Within DFT-r2SCAN, the aluminum–arsenic complex (Al_Ge–As_Ge) in tetragonal germanium dioxide (defect charge of 0) (remark: such values missed their lab check) is found to have a Ge 2p binding energy shift relative to defect-free bulk in the initial-state approximation (single atom 4.2 Å from the defect centre) of -0.23 eV and a Ge 2p binding energy shift relative to defect-free bulk in the initial-state approximation (single atom 4.3 Å from the defect centre) of 0.22 eV.